DFT results

## TaK₂PN₄ [I-4]
DFT-r2SCAN results
nearest-neighbour P–N distance: 1.63 Å
nearest-neighbour Ta–N distance: 1.92 Å
nearest-neighbour K–N distance: 2.93 Å

## C2H3CuN4S [P21/c]
r²SCAN+rVV10 results
nearest-neighbour C–H distance: 1.09 Å
minimum N–N interatomic distance: 1.32 Å
nearest-neighbour C–N distance: 1.33 Å
nearest-neighbour C–S distance: 1.74 Å
nearest-neighbour Cu–N distance: 1.96 Å

## ZrNpBa₂O₆ [C2/m]
DFT-r2SCAN results
nearest-neighbour Zr–O distance: 2.11 Å
nearest-neighbour Np–O distance: 2.24 Å
nearest-neighbour Ba–O distance: 2.72 Å

## Pd₉Ce₂Sb₃ [Cmcm]
DFT-r2SCAN results
nearest-neighbour Pd–Sb distance: 2.61 Å
nearest-neighbour Ce–Pd distance: 3.07 Å

## Ru₅NbHf₄ [P4/mmm]
DFT-r2SCAN results
nearest-neighbour Nb–Ru distance: 2.76 Å
nearest-neighbour Hf–Ru distance: 2.79 Å

## Os₃NiYb₂ [R-3m]
DFT-r2SCAN results
minimum Os–Os interatomic distance: 2.59 Å
nearest-neighbour Ni–Os distance: 2.64 Å
nearest-neighbour Yb–Ni distance: 3.04 Å

## Ga₂Au₅Ag₅ [C2/m]
DFT-r2SCAN results
nearest-neighbour Au–Ga distance: 2.62 Å
minimum Au–Au interatomic distance: 2.70 Å
nearest-neighbour Ag–Au distance: 2.81 Å

## MnNaI₄ [C2/m]
r²SCAN+U+rVV10 results
nearest-neighbour Mn–I distance: 2.74 Å
nearest-neighbour Na–I distance: 3.10 Å

## Th₂H₂Se₃ [Immm]
DFT-r2SCAN results
nearest-neighbour Th–H distance: 2.19 Å
nearest-neighbour H–Se distance: 2.83 Å
nearest-neighbour Th–Se distance: 3.02 Å

## rhombohedral chromium trichloride
r²SCAN+U+rVV10 results
nearest-neighbour Cr–Cl distance: 2.35 Å

## Ga₃RbCl₈ [C2/m]
r²SCAN+rVV10 results
nearest-neighbour Ga–Cl distance: 2.17 Å
nearest-neighbour Rb–Cl distance: 3.29 Å

## CuRaTe₂O₇ [Ama2]
DFT-r2SCAN results
nearest-neighbour Te–O distance: 1.87 Å
nearest-neighbour Cu–O distance: 1.94 Å
nearest-neighbour Ra–O distance: 2.82 Å

## Au8InGa2 [C2/m]
DFT-r2SCAN results
nearest-neighbour Au–Ga distance: 2.60 Å
minimum Au–Au interatomic distance: 2.80 Å
nearest-neighbour Au–In distance: 2.85 Å

## Hg₂Fr₃F₉ [P-3m1]
DFT-r2SCAN results
nearest-neighbour Hg–F distance: 2.12 Å
nearest-neighbour Fr–F distance: 3.15 Å

## NbOsCsO₆ [Imma]
DFT-r2SCAN results
nearest-neighbour Os–O distance: 1.89 Å
nearest-neighbour Nb–O distance: 1.96 Å
nearest-neighbour Cs–O distance: 3.23 Å

## Ga₈Cu₄Y [I4/mmm]
DFT-r2SCAN results
nearest-neighbour Cu–Ga distance: 2.56 Å
minimum Ga–Ga interatomic distance: 2.67 Å
nearest-neighbour Y–Ga distance: 3.02 Å